Task: estimate the optB88-vdW//r²SCAN+rVV10 result for the reaction Ru(EtCp)2 → C14H17Ru* + H* (by C-H scission, on the surface's metal atoms; Ru(EtCp)2 = bis(ethylcyclopentadienyl)ruthenium) at a full inhibitor layer of butylsilane (bound by SiH3(nBu) → SiC4H11* + ½ H2; 5.6 per nm²) on clean TiN (100) facet (A = 1.78 nm² per cell) (remark: not checked against measurements; a structure isn't fully relaxed; from a constrained structure, not a true saddle; the inhibitors move aside, over an unknown barrier).
Answer: transition-state energy (relative to the separated reactants) 6.30 eV, activation barrier (from the adsorbed state) 6.93 eV and shift of the transition-state energy by the inhibitor (inhibited less uninhibited surface, each at its best site) 6.08 eV

Task: estimate the r²SCAN+rVV10 result for the reaction AlEt3 → AlEt2* + Et* (AlEt3 = triethylaluminium) at a full inhibitor layer of butanethiol (bound by BuSH → C4H9S* + ½ H2; 5.7 per nm²) on Ru (0001), bare (A = 1.57 nm² per cell) (remark: not checked against measurements; from a constrained structure, not a true saddle; the inhibitors move aside, over an unknown barrier).
Answer: transition-state energy (relative to the separated reactants) 2.93 eV and activation barrier (from the adsorbed state) 3.48 eV

Q: What does rev-vdW-DF2//r²SCAN+rVV10 give for the reaction RuO4 → RuO3* + O* (with further changes of bonds) on adsorbate-free (111) surface of CoSi2 whose outermost trilayer is Si-Co-Si (A = 1.10 nm² per cell) (remark: r2SCAN+rVV10 missed its lab check on barriers; a higher saddle may lie on the way; a structure isn't fully relaxed; other bonds change too)?
A: The transition-state energy (relative to the separated reactants) is -5.82 eV and the largest barrier from a minimum on the path itself is 0.38 eV.

Q: What does rev-vdW-DF2//r²SCAN+rVV10 give for the reaction Ru(EtCp)2 → C14H17Ru* + H* (by C-H scission; Ru(EtCp)2 = bis(ethylcyclopentadienyl)ruthenium) at a full inhibitor layer of butylphosphonic acid (bound by BuPO3H2 → PC4H10O3* + ½ H2; 5.4 per nm²) on bare Co(0001) (1.47 nm² cell) (remark: not checked against measurements; a structure isn't fully relaxed; a surface atom is drawn up, over an unknown barrier; from a constrained structure, not a true saddle; the inhibitors move aside, over an unknown barrier)?
A: The transition-state energy (relative to the separated reactants) is 5.46 eV, the activation barrier (from the adsorbed state) is 5.90 eV and the shift of the transition-state energy by the inhibitor (inhibited less uninhibited surface, each at its best site) is 5.85 eV.

Q: What does optB88-vdW//r²SCAN+rVV10 give for the reaction MoCl5 → MoCl4* + Cl* at a full inhibitor layer of butylphosphonic acid (bound by BuPO3H2 + OH* → PC4H10O3* + H2O; 3.4 per nm²) on amorphous MoO3 with an OH density of 4.1 nm⁻², as a model of native Mo oxide (A = 1.46 nm² per cell) (remark: not checked against measurements; a lower path may exist; a structure isn't fully relaxed; from a constrained structure, not a true saddle; may be too low, as electrons probably enter the slab's coarsely sampled conduction band; one patch of a glass that a learned potential made)?
A: The transition-state energy (relative to the separated reactants) is -0.53 eV and the activation barrier (from the adsorbed state) is 0.75 eV.

Q: What does rev-vdW-DF2//r²SCAN+rVV10 give for the reaction Ru(acac)2(CO)2 → Ru(acac)(CO)2* + acac* (Ru(acac)2(CO)2 = bis(acetylacetonato)dicarbonylruthenium) at a full inhibitor layer of aniline (bound by aniline → C6H6N* + ½ H2; 5.4 per nm²), less one molecule per cell, on Cu (111), bare (A = 1.48 nm² per cell) (remark: not checked against measurements; a higher saddle may lie on the way; a surface atom is drawn up, over an unknown barrier; an unconfirmed saddle; the inhibitors move aside, over an unknown barrier)?
A: The transition-state energy (relative to the separated reactants) is 2.05 eV, the activation barrier (from the adsorbed state) is 2.55 eV and the shift of the transition-state energy by the inhibitor (inhibited less uninhibited surface, each at its best site) is 2.94 eV.

Task: estimate the HSE06-D3(BJ)//r²SCAN+rVV10 result for the reaction O-[C3H9Si]* + GaMe3 → O-GaMe2* + [C3H9Si]Me (GaMe3 = trimethylgallium) at a full inhibitor layer of (dimethylamino)trimethylsilane (bound by SiMe3(NMe2) + H* → SiC3H9* + C2H7N; 2.5 per nm²), less one molecule per cell, on a-HfO2 with a surface OH coverage of 6.7 per nm² (A = 1.19 nm² per cell) (remark: not checked against measurements; one patch of a glass that a learned potential made).
Answer: transition-state energy (relative to the separated reactants) 1.23 eV, activation barrier (from the adsorbed state) 2.40 eV, reaction energy (from the separated reactants to the adsorbed products) -0.30 eV and reaction energy (from the separated reactants to the separated products) 0.26 eV

Q: What does ωB97M-V//r²SCAN+rVV10 give for the reaction O-H* + HfCl4 → O-HfCl3* + HCl at a full inhibitor layer of (dimethylamino)dimethyl(octyl)silane (bound by SiMe2(nOct)(NMe2) + H* → SiC10H23* + C2H7N; 2.8 per nm²), less one molecule per cell, on a-SiO2 with a surface OH coverage of 4.1 per nm² (A = 1.45 nm² per cell) (remark: not checked against measurements; an unconfirmed saddle; one patch of a glass that a learned potential made; the reference layer relaxed to a lower form; the slab has a lower form)?
A: The transition-state energy (relative to the separated reactants) is -0.21 eV, the activation barrier (from the adsorbed state) is 0.86 eV and the shift of the transition-state energy by the inhibitor (inhibited less uninhibited surface, each at its best site) is 0.50 eV.

Task: estimate the rev-vdW-DF2//r²SCAN+rVV10 result for the reaction Mo(cht)(CO)3 → C10H7MoO3* + H* (by C-H scission; Mo(cht)(CO)3 = tricarbonyl(cycloheptatriene)molybdenum) at a full inhibitor layer of butanal (bound by butanal → C4H7O* + ½ H2; 4.0 per nm²) on W (110), bare (A = 1.48 nm² per cell) (remark: not checked against measurements).
Answer: transition-state energy (relative to the separated reactants) 2.31 eV, activation barrier (from the adsorbed state) 2.75 eV and shift of the transition-state energy by the inhibitor (inhibited less uninhibited surface, each at its best site) 7.56 eV

Task: estimate the optB88-vdW//r²SCAN+rVV10 result for the reaction [C5H4N]* + MoCl5 → Cl* + [C5H4N]MoCl4* at a full inhibitor layer of pyridine (bound by pyridine → C5H4N* + ½ H2; 4.2 per nm²) on Pt (111), bare (A = 1.67 nm² per cell) (remark: not checked against measurements; from a constrained structure, not a true saddle).
Answer: transition-state energy (relative to the separated reactants) -0.38 eV

Q: What does r²SCAN+rVV10 give for the reaction Hf(MeCp)2Me2 → C14H19Hf* + H* (by C-H scission; Hf(MeCp)2Me2 = dimethylbis(methylcyclopentadienyl)hafnium) on bare C54-TiSi2(001) (1.57 nm² cell) (remark: this method missed its lab check on barriers; the slab has a lower form)?
A: The transition-state energy (relative to the separated reactants) is -0.82 eV.

Q: What does HSE06-D3(BJ)//r²SCAN+rVV10 give for the reaction O-H* + Ru(EtCp)2 → O-Ru(EtCp)* + EtCpH (Ru(EtCp)2 = bis(ethylcyclopentadienyl)ruthenium) at a full inhibitor layer of 3-hexyne (bound by hexyne + H* → C6H11*; 2.8 per nm²), less one molecule per cell, on wurtzite-structure (B4) CoO(0001) with 5.7 bridging OH per nm², standing in for the native oxide of cobalt (A = 1.40 nm² per cell) (remark: not checked against measurements)?
A: The transition-state energy (relative to the separated reactants) is 2.37 eV, the activation barrier (from the adsorbed state) is 3.29 eV, the shift of the transition-state energy by the inhibitor (inhibited less uninhibited surface, each at its best site) is 1.19 eV, the reaction energy (from the separated reactants to the adsorbed products) is 1.44 eV and the reaction energy (from the separated reactants to the separated products) is 1.86 eV.

Q: What does optB88-vdW//r²SCAN+rVV10 give for the reaction MoCl5 → MoCl4* + Cl* at a full inhibitor layer of 3-hexyne (bound by hexyne → C6H10*; 0.6 per nm²) on disordered RuO2 layer on Ru(0001), with 3.8 OH per nm² (a model of ruthenium's native oxide) (1.57 nm² cell) (remark: not checked against measurements; from a constrained structure, not a true saddle; its electronic state is in doubt; one patch of a glass that a learned potential made)?
A: The transition-state energy (relative to the separated reactants) is -1.87 eV, the activation barrier (from the adsorbed state) is 0.08 eV and the shift of the transition-state energy by the inhibitor (inhibited less uninhibited surface, each at its best site) is 0.12 eV.

Q: What does r²SCAN+rVV10 give for the reaction Ru(EtCp)2 → C14H17Ru* + H* (by C-H scission; Ru(EtCp)2 = bis(ethylcyclopentadienyl)ruthenium) at a full inhibitor layer of aniline (bound by aniline → C6H6N* + H*; 2.7 per nm²) on clean NiSi(010) facet (space group No. 62 in the Pnma setting, shortest lattice vector b) (A = 1.13 nm² per cell) (remark: not checked against measurements; from a constrained structure, not a true saddle; the slab has a lower form; the top may be a constrained point on the way into the layer)?
A: The transition-state energy (relative to the separated reactants) is 0.77 eV and the shift of the transition-state energy by the inhibitor (inhibited less uninhibited surface, each at its best site) is 2.11 eV.

Task: estimate the HSE06-D3(BJ)//r²SCAN+rVV10 result for the reaction C10H23OSi* + H2 → C10H24OSi + H* at a full inhibitor layer of (dimethylamino)dimethyl(octyl)silane (bound by SiMe2(nOct)(NMe2) + H* → SiC10H23* + C2H7N; 2.7 per nm²) on a-Al2O3 with a surface OH coverage of 7.2 per nm² (A = 1.11 nm² per cell) (remark: r2SCAN+rVV10 missed its lab check on layers' densities and losses; crowded by its periodic images; one patch of a glass that a learned potential made; the slab has a lower form).
Answer: transition-state energy (relative to the separated reactants) 1.63 eV

Task: estimate the r²SCAN+rVV10 result for the reaction N-H* + Hf(NMe2)4 → N-Hf(NMe2)3* + HNMe2 (Hf(NMe2)4 = tetrakis(dimethylamido)hafnium) at a full inhibitor layer of phenol (bound by phenol → C6H5O* + H*; 1.7 per nm²), less one molecule per cell, on amorphous Si3N4 with surface densities of 4.3 NH2 and 4.3 NH per nm² (A = 1.16 nm² per cell) (remark: not checked against measurements; its edge-sharing tetrahedra may be unusually reactive; one patch of a glass that a learned potential made; the slab has a lower form).
Answer: transition-state energy (relative to the separated reactants) -0.76 eV, activation barrier (from the adsorbed state) 0.36 eV, shift of the transition-state energy by the inhibitor (inhibited less uninhibited surface, each at its best site) 0.15 eV, reaction energy (from the separated reactants to the adsorbed products) -1.36 eV and reaction energy (from the separated reactants to the separated products) -1.16 eV

Q: What does rev-vdW-DF2//r²SCAN+rVV10 give for the reaction [C6H5N]H* + Hf(NMe2)4 → [C6H5N]Hf(NMe2)3* + HNMe2 (Hf(NMe2)4 = tetrakis(dimethylamido)hafnium) at a full inhibitor layer of aniline (bound by aniline + OH* → C6H6N* + H2O; 3.3 per nm²), less one molecule per cell, on hydroxylated (0001) surface of hexagonal La2O3 with 10.0 OH groups per nm² (A = 1.20 nm² per cell) (remark: not checked against measurements; the slab has a lower form; the surface has many forms, and lower ones may exist)?
A: The transition-state energy (relative to the separated reactants) is 0.49 eV, the activation barrier (from the adsorbed state) is 1.27 eV, the reaction energy (from the separated reactants to the adsorbed products) is 0.09 eV and the reaction energy (from the separated reactants to the separated products) is 0.05 eV.

Q: What does optB88-vdW//r²SCAN+rVV10 give for the reaction [C6H6N]* + Ru(tmm)(CO)3 → [C6H6N]Ru(tmm)(CO)2* + CO (Ru(tmm)(CO)3 = tricarbonyl(trimethylenemethane)ruthenium) at a full inhibitor layer of aniline (bound by aniline + OH* → C6H6N* + H2O; 4.3 per nm²), less one molecule per cell, on amorphous InGaZnO4 with 6.9 OH per nm² (1.16 nm² cell) (remark: not checked against measurements; a higher saddle may lie on the way; a spectator ligand has slipped on or left its metal; one patch of a glass that a learned potential made; the slab has a lower form)?
A: The transition-state energy (relative to the separated reactants) is 2.28 eV and the activation barrier (from the adsorbed state) is 3.18 eV.

Task: estimate the r²SCAN+rVV10 result for the reaction Zr(NMe2)4 → Zr(NMe2)3* + NMe2* (Zr(NMe2)4 = tetrakis(dimethylamido)zirconium) at a full inhibitor layer of acetylacetone (enol) (bound by Hacac + OH* → C5H7O2* + H2O; 3.0 per nm²) on hydroxylated monoclinic ZrO2(-111) with 4.5 bridging OH nm⁻² (A = 1.33 nm² per cell) (remark: not checked against measurements; from a constrained structure, not a true saddle).
Answer: transition-state energy (relative to the separated reactants) 2.95 eV, activation barrier (from the adsorbed state) 3.62 eV and shift of the transition-state energy by the inhibitor (inhibited less uninhibited surface, each at its best site) 4.59 eV

Q: What does optB88-vdW//r²SCAN+rVV10 give for the reaction N-H* + Ru(EtCp)2 → N-Ru(EtCp)* + EtCpH (Ru(EtCp)2 = bis(ethylcyclopentadienyl)ruthenium) at a full inhibitor layer of (dimethylamino)trimethylsilane (bound by SiMe3(NMe2) + H* → SiC3H9* + C2H7N; 2.5 per nm²), less one molecule per cell, on amorphous Si2N2O with surface coverages of 1.7 nm⁻² for NH2, 3.4 nm⁻² for OH and 3.4 nm⁻² for NH (A = 1.18 nm² per cell) (remark: not checked against measurements; its edge-sharing tetrahedra may be unusually reactive; one patch of a glass that a learned potential made; the slab has a lower form)?
A: The transition-state energy (relative to the separated reactants) is 1.73 eV, the activation barrier (from the adsorbed state) is 2.71 eV, the shift of the transition-state energy by the inhibitor (inhibited less uninhibited surface, each at its best site) is 0.76 eV, the reaction energy (from the separated reactants to the adsorbed products) is 1.32 eV and the reaction energy (from the separated reactants to the separated products) is 2.22 eV.

Task: estimate the r²SCAN+rVV10 result for the reaction [C4H9S]* + MoO2Cl2 → Cl* + [C4H9S]MoO2Cl at a full inhibitor layer of butanethiol (bound by BuSH → C4H9S* + ½ H2; 5.0 per nm²) on Mo(110), with half a layer of O in threefold hollows (2×1) (1.82 nm² cell) (remark: not checked against measurements; from a constrained structure, not a true saddle; the top may be a constrained point on the way into the layer).
Answer: transition-state energy (relative to the separated reactants) 0.61 eV